First-principles data

| compound | space group | system | functional | RPBE molecular adsorption energy of H₂S [eV] |
|---|---|---|---|---|
| orthorhombic NbNiSi | Pnma, no. 62 | (210) surface | RPBE | -0.60 |